Calculated properties

A v_Ag[0] center in Ag2ZnSiO4 (Pc, #7) (Wyckoff 2a, (x, y, z) = (0.22, 0.3, 0.74), Ag-rich chemical potentials) was studied in DFT (r2SCAN), where its defect formation energy equals 1.10 eV.